Computed values

compound; space group; case; method; result
Mg2Zn6Se3STe4; Fmm2, No. 42; -; optPBE-vdW; energy of mixing from MgZn3Se2Te2 and MgZn3S2Te2 in the Pmm2 structure 5.367 meV/atom
CsCl-type RhIn; -; Si substitutional on In, 1 in every 16 substituted; DFT (r2SCAN); density of states within about 0.4 eV of the Fermi level 0.509 states/eV per atom
MgNi2O4; Cmcm, No. 63; -; DFT (r2SCAN); "density of states within about 0.4 eV of the Fermi level 0.217 states/eV per atom; spin polarisation near the Fermi level 98.04 %; largest spin moment on one atom 0.947 μB"
LiBeN; P21/c; (001) surface, 4.7 Å film; HISS; electron affinity 3.34 eV